Computed values

compound, space group, functional, calculated E_gap [eV], expt.
1T-HfSe2, -, DFT (PBEsol), 0.2, band gap 1.13 eV (n-type)
AlB5N6, P3m1, r2SCAN meta-GGA, 0.0, -